Calculated properties

formula & symmetry & case & functional & theoretical electronic band gap [eV] \\
\hline
tetragonal Sc2P & P4/nmm, no. 129 & in the Sc2As lattice & HSE06 & 0.0 \\
monoclinic Ag2CuAl & P2/m, no. 10 & - & HISS & 0.0 \\
rhombohedral zinc silicon nitride & R3m, no. 160 & under biaxial strain of -1% in the (10-10) plane & mTASK & 1.9 \\
tetragonal ordered Zr1.5Ti0.5AgCu & I4mm, no. 107 & - & r2SCAN & 0.0 \\